Computed values

With DFT (r2SCAN), we obtain for Pd6AlGe (space group P4/mmm, No. 123) a bulk modulus B0 of 179 GPa. With r2SCAN+U, we obtain for PrFeGe2O7 (space group P2_1/c, No. 14) a bulk modulus B0 of 140 GPa. Calculations on Ba5Ga3Al2Sn (space group P-6m2) with DFT (r2SCAN) yield a bulk modulus B0 of 30 GPa. With DFT (r2SCAN), we obtain for BiRhSbO6 (space group P-31c, No. 163) a bulk modulus B0 of 124 GPa. With DFT (r2SCAN), we obtain for SnIrS (space group P2_1/c, No. 14) a bulk modulus B0 of 129 GPa. With DFT (r2SCAN), we obtain for Y4PdAl (space group F-43m, No. 216) a bulk modulus B0 of 63 GPa. Calculations on RbInW2O8 (space group P-3m1, No. 164) with DFT (r2SCAN) yield a bulk modulus B0 of 32 GPa. With r2SCAN+U, we obtain for Zn2MnTeO6 (space group C2/c, No. 15) a bulk modulus B0 of 147 GPa.